Calculated properties

[r2SCAN] Ca8 Gd15 Mn1 O32 [C2/m, no. 12]: formation energy from the elements = -3.42 eV/atom